crystal  space group  system  method  remark  dissociation barrier of adsorbed CO (MLIP, on MLIP-relaxed structures) [eV]  transition-state energy for CO dissociation (MLIP energies and geometries) [eV]  dissociative adsorption energy of CO with fragments on neighboring sites, relaxed and evaluated with a machine-learned potential [eV]
W2B  I4/mcm  (001) surface  PET-MAD, on structures that it relaxed and DFT didn't  on the W side of (001), C next to B and W, O to W  0.34  -2.25  -4.82
AlSiZr2  Amm2, orthorhombic  (0 0 1) surface plane  PET-MAD, on structures that it relaxed and DFT didn't  on the first side of (001), next to Al and Zr  0.96  -1.11  -3.48